DFT results

Calculations on HfPtVS6 [P312, trigonal] with r2SCAN+D3(BJ) yield a computed bandgap energy of 0.00 eV.

With PET-OMat-S (machine-learned potential), we obtain for Mo8Ir [I4/mmm] an elastic stiffness c44 of 85.04 GPa, a Poisson's ratio from the Hill-averaged bulk and shear moduli of 0.344, an isotropic aggregate VP of 5.687 km s⁻¹, a polycrystalline transverse sound velocity of 2.770 km s⁻¹ and a Debye temperature ΘD from the average sound velocity of 370.1 K.

Calculations on NiPtF6 [R-3] with SevenNet-0 (machine-learned potential) yield a polycrystalline shear modulus in the Voigt-Reuss-Hill approximation of 22.96 GPa, a Hill-averaged Young's modulus of 58.27 GPa, a Poisson's ratio from the Hill-averaged bulk and shear moduli of 0.269, an isotropic aggregate VP of 3.501 km s⁻¹, a polycrystalline transverse sound velocity of 1.969 km s⁻¹ and a Debye temperature ΘD from the average sound velocity of 278.2 K.

Calculations on palladium(II) sulfide [P63/mmc, hexagonal] with SCAN yield a mean density of states in a window of roughly ±0.2 eV centred on EF of 0.496 states/eV per atom.

Calculations on Nb4Ru4CN3 [I4mm, tetragonal] with DFT-HSE06 yield a computed bandgap energy of 0.00 eV.

Calculations on HfPdAg [I4mm] (+1% uniaxial strain along [110]) with DFT-r2SCAN yield a mean density of states in a window of roughly ±0.2 eV centred on EF of 0.341 states/eV per atom, a mean Fermi velocity ⟨vF⟩ of 5.699 10⁵ m/s, a strain energy per atom of 1.177 meV/atom and a uniaxial stress (tension positive) of 2.284 GPa.

Calculations on Ba5As2OSe [P4/mmm, tetragonal] with DFT-PBEsol yield a median photon energy hν for optical transitions of 3.207 eV and a hole conductivity effective mass (directional harmonic mean) of 0.262 m0.

Calculations on Co3Cu3Al2 [Amm2, orthorhombic] with DFT-PBEsol yield an E_f of -0.18 eV atom⁻¹.

With rev-vdW-DF2, we obtain for Ir3Rh3Pt2Al8 [C2/m, monoclinic] a mean density of states in a window of roughly ±0.4 eV centred on EF of 0.277 states/eV per atom.

With DFT-PBEsol, we obtain for YGe3 [Cmcm, orthorhombic] a mean density of states in a window of roughly ±0.2 eV centred on EF of 0.312 states/eV per atom, a polycrystalline shear modulus in the Voigt-Reuss-Hill approximation of 58.60 GPa, a Hill-averaged Young's modulus of 142.3 GPa, a Poisson's ratio from the Hill-averaged bulk and shear moduli of 0.214, an isotropic aggregate VP of 5.032 km s⁻¹ and a polycrystalline transverse sound velocity of 3.035 km s⁻¹.

With DFT (LDA), we obtain for MgTiFe4 [F-43m] (+1% uniaxial strain along [111], other dimensions held) a strain energy per atom of 1.301 meV/atom and a uniaxial stress (tension positive) of 3.340 GPa.

With RPA@PBEsol, we obtain for Ni3In2 [P-3m1] (remark: doubtful: it includes the strain energy of another functional's geometry) an E_f of -0.01 eV atom⁻¹.

With DFT-r2SCAN, we obtain for Cu2In2SSe3 [P1, triclinic] a theoretical density of 5.480 g cm⁻³, a mean nearest-neighbour (NN) spacing of 2.404 Å, a unit-cell edge length a of 7.047 Å, a cell length b of 7.050 Å, a c of 8.109 Å and a mean distance d_avg of the 4 nearest atoms from the In site of 2.589 Å.

Calculations on Ca3Ga2O6 [I4/mmm, tetragonal] (+1% uniaxial strain along [100]) with DFT-r2SCAN yield a threshold energy for strong absorption (10 per micrometer) of 4.981 eV, a 589 nm reflectivity of 10.78 %, a refractive index n (λ = 589 nm) of 1.978, an imaginary part of the refractive index at 589 nm of 0.000, a refractive index n (λ = 193 nm) of 2.364 and an imaginary part of the refractive index at 193 nm of 0.513.

Calculations on Ta2TiNb3C6 [P3m1] with MN15-L yield a computed bandgap energy of 0.00 eV.

Calculations on V2Sn [Cmcm, orthorhombic] (on the lattice of V2Al) with DFT-r2SCAN yield a 589 nm reflectivity of 53.18 %, a refractive index n (λ = 589 nm) of 3.929, a refractive index n (λ = 193 nm) of 1.899 and an imaginary part of the refractive index at 193 nm of 2.274.

Calculations on HgMoF6 [P63/mmc] with DFT-PBEsol yield an E_f of -2.15 eV atom⁻¹.

With MEAM (force field), we obtain for Fe2Ni [Immm, orthorhombic] (remark: doubtful: it relaxed to a cell whose proportions differ from the given one's by over 8%) an average volume per atom of 11.6 A^3/atom.

Calculations on Mg4SnTe5 [Imm2] with DFT-HSE06 yield a computed bandgap energy of 1.74 eV.

With SevenNet-0 (machine-learned potential), we obtain for Ni2Fe2Co3 [R3m] an E_f of 0.02 eV atom⁻¹.

Calculations on orthorhombic magnesium silicon nitride (-0.8% uniaxial strain along [001]) with DFT-r2SCAN yield an average volume per atom of 10.5 A^3/atom.

With revTPSS, we obtain for cobalt disilicide [I4/mcm, tetragonal] (remark: doubtful: it includes the strain energy of another functional's geometry) an E_f of -0.50 eV atom⁻¹. Measurements on CoSi2 (CaF2 type, Fm-3m) find a formation enthalpy of -23.6 kcal/mol, or -0.341 eV/atom (298 K).

With DFT-PBEsol, we obtain for NbAu [P4/mmm, tetragonal] an elastic stiffness c13 of 188.3 GPa, an elastic stiffness c33 of 270.6 GPa, an elastic stiffness c44 of 124.3 GPa, a Poisson's ratio from the Hill-averaged bulk and shear moduli of 0.349, an isotropic aggregate VP of 4.511 km s⁻¹ and a polycrystalline transverse sound velocity of 2.175 km s⁻¹.

Calculations on CuZr [Pm-3m] (+3% uniaxial strain along [111]) with MEAM (force field) yield a min. optical phonon freq. at Γ (imag. as negative) of 160.5 cm-1.